Simulation summary

Task: estimate the r²SCAN result for an AsGaIn≡As• centre near the interface of Al2O3 on As-terminated In0.5Ga0.5As(001) (1.4 Å into the In0.5Ga0.5As from interface 2, the lower As-terminated (001) face of In0.5Ga0.5As against Al2O3, total charge 0, reaction: As-H + H′2 → As-H′ + HH′) (remark: one path at one site in one model; an end point may not be fully relaxed; more than one step, with one saddle converged; the path dips below its start; only H's modes are counted; not checked against measurements).
Answer: zero-point vibrational energy (ZPVE) correction to the forward barrier height, with H -0.094 eV, zero-point vibrational energy (ZPVE) correction to the forward barrier height, deuterium case -0.066 eV, ZPVE correction to the reverse reaction barrier with H -0.094 eV, zero-point energy correction to the reverse barrier for deuterium -0.066 eV, reaction ZPE change, products minus reactants, with ¹H 0.000 eV and change in reaction energy due to zero-point energy, deuterated 0.000 eV

Q: What does DD-r2SCAN give for interstitial W in monoclinic hafnium dioxide (P21/c) (spin-polarized, total moment 1 μB at charge state -1 and 0 μB at charge state -2) (remark: such values missed their lab check)?
A: The reorganization energy in charge state -1, from the optimized geometry of charge state -2 is 0.81 eV, the Huang-Rhys parameter for charge state -1, from the relaxed geometry of charge state -2 is 34, the effective phonon energy ħΩ in charge state -1, along the -1/-2 configuration coordinate is 17 meV, the reorganization energy in charge state -2, from the optimized geometry of charge state -1 is 1.01 eV, the Huang-Rhys parameter for charge state -2, from the relaxed geometry of charge state -1 is 44 and the effective phonon energy ħΩ in charge state -2, along the -1/-2 configuration coordinate is 18 meV.

Task: estimate the LAK on r2SCAN geometries result for an In atom (neighbours O at 2.11, 2.14, 2.16 and 2.19 Å; H at 2.33 Å; nearest metal Ga at 2.85 Å; 2.17 Å from the defect) with the most spin in its sphere at an O vacancy with one H 2.8 Å away (charge 0; as H on metal; the missing O was bonded to 1 In and 2 Ga; the metals nearest to the vacant site are Ga at 2.1 Å, In at 2.2 Å, Ga at 2.6 Å, In at 2.8 Å and Ga at 3.2 Å) in a-InGaO (In:Ga = 1:5) (remark: not checked against measurements; a learned potential made the glass; the isotropic part lacks core polarization; this form is never the stable one in HSE06).
Answer: ¹¹⁵In hyperfine tensor average (A_xx + A_yy + A_zz)/3 4615 MHz, A_min(¹¹⁵In) (hyperfine principal value of smallest magnitude) 4531 MHz, ¹¹⁵In A-tensor principal value (middle by absolute value) 4537 MHz and ¹¹⁵In HFCC (largest-magnitude principal component) 4776 MHz

Q: What does HISS + transition-state theory with a kT/h prefactor give for an unsaturated bond on a Ge atom bonded to three other Ge atoms, close to the interface of GeO2 on Ge(001) (0.9 Å into the Ge from interface 1, total charge 0, reaction: Ge-Cl + H2O → Ge-OH + HCl) (remark: one path at one site in one model; the products have a lower arrangement; not checked against measurements)?
A: The log10 k_−1 (k_−1 in s⁻¹, reverse step, ZPE-corrected) at 125 °C is 9.8 and the log10 k_−1 (k_−1 in s⁻¹, reverse step, ZPE-corrected) at 400 °C is 11.3.

Task: estimate the HSE06 on r2SCAN geometries result for Si (Fd-3m) with O on 3.12% of the Si sites (1.5×10²¹ cm⁻³) (periodic array of neutral dopants, at the undoped r2SCAN lattice, site symmetry mm2, no spin-orbit coupling) (remark: not checked against measurements; the host is distorted throughout the cell; other states lie between the host-like edges).
Answer: calculated E_g(doped) − E_g(undoped), taken between host-like band edges 0.173 eV and calculated HOMO–LUMO gap of the doped supercell over the sampled k-points 0.705 eV

Q: What does LAK ΔSCF on r2SCAN geometries give for a Zn atom (with a share of the trapped electrons; neighbours O at 1.93, 2.00 and 2.01 Å; nearest metal In at 2.52 Å; 1.86 Å from the defect) at an O vacancy (charge 0; the missing O was bonded to 3 In and 1 Zn; nearest metals In at 1.7 Å, Zn at 1.9 Å, In at 2.5 Å, In at 2.6 Å and In at 3.2 Å) in amorphous multicomponent oxide with In, Ga and Zn cations in a mole ratio of 2:1:3 (remark: not checked against measurements; a learned potential made the glass; includes a lasting rearrangement of the glass)?
A: The Zn 2p core-level shift (CLS) from the mean Zn binding energy in the pristine film is -0.08 eV.

Q: What does LAK on r2SCAN geometries give for an O atom (bonded to 3 In and 1 Zn; 3.28 Å from the defect) at an O vacancy holding one H (charge +1; as H on metal; the missing O was bonded to 2 In and 2 Zn; nearest metals Zn at 1.8 Å, In at 2.2 Å, In at 2.2 Å, Zn at 2.9 Å and Zn at 3.5 Å) in amorphous multicomponent oxide with In, Ga and Zn cations in a mole ratio of 5:1:3 (remark: such values missed their lab check; a learned potential made the glass)?
A: The electric quadrupole coupling constant C_Q of the O-17 nucleus is 2.87 MHz.

Task: estimate the r²SCAN result for an extra La atom in porous organosilicate glass (SiCOH) with two methyl groups to three Si (q = +1, average of the lowest-energy sites of the cells) (remark: the glass is a bond-switching model).
Answer: QTAIM charge of La 2.17 e and total magnetization 0.0 μ_B

Task: estimate the harmonic transition-state theory on optB88-vdW//rev-vdW-DF2 result for Si2H6(ads) → 2 SiH3(ads) on Mo(321) with 5.4 preadsorbed Si atoms per nm² (in-plane cell area 1.11 nm²) (remark: the same calculation in rev-vdW-DF2 missed its lab check on clean surfaces' barriers; an adsorbate has partly split; it may split as it lands; the barrier may be far too high, as the top wasn't joined to the reactant; no saddle, as the path falls straight to the products; further bonds break past the saddle).
Answer: log₁₀ of the forward rate constant k_f (s⁻¹) at 200 °C 3.2, log₁₀ of the forward rate constant k_f (s⁻¹) at 300 °C 4.8 and log₁₀ of the forward rate constant k_f (s⁻¹) at 400 °C 6.0

Q: What does HSE06-D3(BJ)//r2SCAN+rVV10 give for the etch step (*Ge)GeBr3 + HBr(g) → *GeH + GeBr4(g) (HBr breaking the last Ge-Ge back bond; once the site has reacted with 2 HBr) on (2×1)-reconstructed Ge(100) surface with each dimer atom capped by a single Br (simulation cell of 1.28 nm²) (remark: not checked against measurements; includes the strain of a crowded layer; may include the relief of strain in an etched pit)?
A: The E(separated products) − E(separated reactants) is -0.60 eV, the relative energy of the adsorbed product state (separated reactants = 0) is -1.22 eV and the E_des of the gaseous product is 0.62 eV.

Q: What does rev-vdW-DF2 give for CH4* ⟶ CH3* + H* on a 7.8 nm⁻² CH3-precovered, Si-terminated NbSi2(10-12) surface (in-plane cell area 1.53 nm²) (remark: not checked against measurements; the surface itself rearranges; the layer rearranges into a higher form than its reference, and a lower one may exist; may include a further rebuilding of the surface)?
A: The reaction energy relative to isolated adsorbed species, without coadsorbate interactions is 0.43 eV.

Task: estimate the r2SCAN+rVV10 result for the band of the O-H stretch of hydrogen-bonded OH bonded to Si (one mode per cell) at the reacting site after the step Hf-O-H* + Zr(NMe2)4 → Hf-O-Zr(NMe2)3* + HNMe2 (earlier: HfCl4 binds at O-H and loses Cl as HCl, then H2O replaces the grafted group's Cl with OH, releasing HCl (three times)) on hydroxylated (101) face of α-cristobalite SiO2 with 4.9 OH nm⁻² present as single silanols (in-plane cell area of 1.6 nm²) (remark: not checked against measurements; the product may have lower forms).
Answer: I_IR per cell (E ⊥ surface) 1300 km/mol

Q: What does RPBE on r2SCAN geometries give for vacancy-mediated Re diffusion in RhAl (rhodium aluminide) (Pm-3m) (replacing rhodium, with a rhodium-site vacancy as its partner) (remark: not checked against measurements)?
A: The vacancy–solute binding energy, positive for attraction is -0.07 eV.

Q: What does r2SCAN with half a core hole give for the O atom (of those within 4 Å) whose 1s level changes most at an O vacancy (charge 0) in amorphous multicomponent oxide with In, Ga and Zn cations in a mole ratio of 2:1:1 (remark: such values missed their lab check; a learned potential made the glass; some sites may ionize in a larger cell; some sites include a lasting rearrangement of the glass)?
A: The mean change in the first moment of the O K-edge absorption spectrum of each atom on introducing the defect, over the 3 O atoms bonded to 4 In is -0.18 eV and the O K-edge NEXAFS centroid shift from the defect-free reference at the same atom, averaged over 3 sites with 1 In, 1 Ga and 2 Zn nearest neighbors is -0.08 eV.

Task: estimate the r2SCAN+rVV10 result for the antipolar Pbca phase of Hf0.5Zr0.5O2 with Sr substituted on 3.12% of the cation sites and 1.56% of the O sites vacant for charge compensation (+2% biaxial strain relative to the polar phase's (001) plane, lowest-energy orientation for this phase, one Zr16Hf15SrO63 SQS cell).
Answer: average QTAIM atomic charge of Sr 1.61 e, average QTAIM atomic charge of Hf 2.73 e, average QTAIM atomic charge of Zr 2.68 e and average QTAIM atomic charge of O -1.36 e

Task: estimate the B3LYP-D4/C-PCM result for aqueous Si(CH2NH2)(OH)2-OSiH3 (before any attack on the bond shown by the dash).
Answer: Si(central)–O(leaving) bond length 1.633 Å